crystal & space group & method & remark & maximum zone-center phonon frequency (no LO-TO splitting) [cm⁻¹] \\
\hline
L12 HfPt$_{3}$ & Pm$\bar{3}$m, no. 221 & PET-OMat-S (machine-learned potential) & without LO-TO splitting & 160 \\